Within r2SCAN+U+rVV10, NH₄Ni(HCO₂)Cl₂ in C2/c, no. 15 is found to have a number of electrons in occupied 2p states per N atom of 4.2, an occupied N 2p band centre relative to the VBM of -7.64 eV, a number of electrons in occupied 1s states per H atom of 0.5, an occupied H 1s band centre relative to the VBM of -7.47 eV, a number of electrons in occupied 3d states per Ni atom of 8.2 and an occupied Ni 3d band centre relative to the VBM of -2.97 eV.

PbInSe₂Br in P2₁/m, no. 11 was studied in r2SCAN+rVV10, where its theoretical SOC-corrected minimum direct gap equals 1.67 eV.

Within r2SCAN+rVV10, Y₆As₂Te₃S in C2/m, no. 12 is found to have a formation energy of -1.83 eV/atom.

MoGeAs in C2/m, no. 12 was studied in DFT (r2SCAN), where its shear modulus G equals 102 GPa, its elastic modulus (E) equals 250 GPa, its transverse contraction ratio equals 0.22, its ρ_calc equals 8.00 g/cm3, its bulk modulus B equals 149 GPa and its elastic anisotropy index Aᵁ equals 0.37.

luzonite-type InGa3P4 in P-43m was studied in DFT (r2SCAN), where its average partial charge on indium by Bader partitioning equals 0.94 e, its average partial charge on gallium by Bader partitioning equals 0.92 e and its average partial charge on phosphorus by Bader partitioning equals -0.92 e.

Within DFT (r2SCAN), Mg₆Ag₅Ga in Cmmm, no. 65 is found to have an average partial charge on magnesium by Bader partitioning of 1.55 e, an average partial charge on silver by Bader partitioning of -1.56 e and an average partial charge on gallium by Bader partitioning of -1.54 e.

YScTe₂ in R3̄m, no. 166 was studied in r2SCAN+rVV10, where its position of the reflectivity dip equals 510 nm and its reflectance at the dip minimum equals 8 %.

Within r2SCAN+rVV10 shifted to the HSE06 gap, C6H11NO in C2/c is found to have a refractive index extrapolated to infinite wavelength of 1.59, a high-frequency dielectric constant of 2.53, a real refractive index (589 nm) of 1.61, a double refraction at long wavelengths of 0.084, a birefringence value (Δn) at λ = 589 nm of 0.090 and an Abbe number of 57.

Within r2SCAN+rVV10, Na₂LaYTe₄ in P2/m, no. 10 is found to have an electron DOS effective mass of 0.89 m0, an effective density of states for electrons at T = 300 K of 2.1e+19 cm⁻³, an energy offset of the second conduction band from the first of 0.04 eV, a hole mass of 0.84 m0, an effective hole mass for density of states calculations of 1.3 m0 and a valence band effective density of states N_v at 300 K of 3.8e+19 cm⁻³.

Y₄Ni₃Ge₁₂ in Pmm2, no. 25 was studied in DFT (r2SCAN), where its volume per atom equals 18.5 A^3/atom.

Rb₂GdScS₄ in P3̄m1, no. 164 was studied in r2SCAN+rVV10, where its hull distance equals 18 meV atom⁻¹, its cohesive energy per atom equals 4.87 eV/atom and its ρ_calc equals 4.04 g/cm3.

Tl₃AsSe₃ (thallium arsenic selenide) in R3m, no. 160 was studied in r2SCAN+rVV10, where its electron effective mass in the ab plane equals 0.34 m0 and its electron effective mass along [001] equals 0.31 m0.

Within DFT (r2SCAN), Zr₂InC MAX phase is found to have a Zr 4d PDOS at E_F (states/eV/Zr atom) of 0.40, an In 5s PDOS at E_F (states/eV/In atom) of 0.032, an In 5p PDOS at E_F (states/eV/In atom) of 0.12 and a C 2p PDOS at E_F (states/eV/C atom) of 0.029.

CaSi3 in I4/mmm was studied in DFT (r2SCAN), where its ε″ (interband, 0.5 eV) equals 119, its ε″ (interband, 0.75 eV) equals 51, its ε″ (interband, 1 eV) equals 35, its ε″ (interband, 1.25 eV) equals 28, its ε″ (interband, 1.5 eV) equals 26 and its ε″ (interband, 2 eV) equals 23.

Within DFT (r2SCAN), TaVGeC in P63mc is found to have a real permittivity ε′ at 633 nm of 1.0 and a dielectric loss factor ε″ at 633 nm wavelength of 15.

Within r2SCAN+rVV10 shifted to the HSE06 gap, C₃₂H₃₀N₂O₈ in P1, no. 1 is found to have a threshold energy for direct absorption of 1 per micrometer of 3.00 eV, a theoretical excess of the optical onset over the energy gap of 0.01 eV, a threshold energy for direct absorption of 10 per micrometer of 3.82 eV, a linear absorption coefficient (direct transitions, 589 nm) of 0.00 per μm and a maximum theoretical PV efficiency for a 0.5-micrometer-thick absorber (direct absorption only) of 1.8 %.

Nb12RuAu3 in Pmmm was studied in DFT (r2SCAN), where its number of electrons in occupied 4d states per Nb atom equals 4.3, its E_F-referenced center of mass of the occupied Nb 4d partial DOS equals -2.10 eV, its number of electrons in occupied 4d states per Ru atom equals 7.2, its E_F-referenced center of mass of the occupied Ru 4d partial DOS equals -2.77 eV, its number of electrons in occupied 5d states per Au atom equals 9.4 and its E_F-referenced center of mass of the occupied Au 5d partial DOS equals -5.74 eV.

BaZn₂Al₃ in P6/mmm, no. 191 was studied in DFT (r2SCAN), where its unscreened plasma frequency equals 5.99 eV, its root mean square (RMS) electron velocity on the Fermi surface equals 8.61 ×10⁵ m/s, its product of resistivity and mean free path equals 12.6 ×10⁻¹⁶ Ω m², its ω_p,min equals 5.86 eV, its ω_p,max equals 6.26 eV and its ρλ product along the best axis equals 12.3 ×10⁻¹⁶ Ω m².

YPTeSe₃ in P1̄, no. 2 was studied in r2SCAN+rVV10, where its average partial charge on yttrium by Bader partitioning equals 1.93 e, its average partial charge on phosphorus by Bader partitioning equals 0.31 e, its average partial charge on tellurium by Bader partitioning equals -0.39 e and its average partial charge on selenium by Bader partitioning equals -0.62 e.

Within r2SCAN shifted to the HSE06 gap, FrSbF₆ in R3̄, no. 148 is found to have a refractive index perpendicular to the c axis at 589 nm of 1.46 and a real part of the refractive index for E ∥ c at 589 nm of 1.47.

Within DFT (r2SCAN), Gd2Mn2O5S2 in I4/mmm is found to have a ⟨μ_spin(Gd)⟩ including induced moments of 6.99 Bohr magnetons and a ⟨μ_spin(Mn)⟩ including induced moments of 2.75 Bohr magnetons.

Within r2SCAN+rVV10, Cs₄Pa₃NpS₁₂ in Im3̄m, no. 229 is found to have a net spin moment of 0.00 μB per atom.

Within DFT (r2SCAN), CaLaPdPt in F4̄3m, no. 216 is found to have an ε″ (interband, 3 eV) of 11 and an ε″ (interband, 5 eV) of 10.

Zr₂Mn₂Si₂C in C2/m, no. 12 was studied in DFT (r2SCAN), where its volume per atom equals 14.1 A^3/atom.